Task: estimate the M05-2X result for Al4Se4TeS (Pmm2).
Answer: calculated band gap 5.60 eV